Within r2SCAN, MoTe2O7 (P21/c) is found to have a calculated least direct gap of 3.21 eV.